{"formula": "bare Pt(111) surface", "case": "surface Pt atom (bonded to 9 Pt, and to Al of the adsorbate; 0.1 Å above the adsorbate-free surface's top heavy atom; one of 2 alike) beside the adsorbed product of the step AlCl3 → AlCl2* + Cl*, coverage 0.94 × 10¹⁴ cm⁻²", "xc": "RPBE ΔSCF on r2SCAN+rVV10 geometries", "remark": "its lab check passed, but had no case like this; the program warned about the relaxation's electronic state; the product may have lower forms", "Pt 4f7/2 core-level binding energy (CLBE, Fermi-level reference, aligned to one measured peak) [eV]": 71.11, "XPS chemical shift of Pt 4f7/2 from the substrate component [eV]": 0.05}